Simulation summary

Lu4Pt2CoNiSb4 (space group R3m) was studied in PW91 (remark: doubtful: it includes the strain energy of another functional's geometry), where its ΔH_mix relative to Lu2PtNiSb2 (R3m) and Lu2PtCoSb2 (R3m) equals -2.183 meV/atom.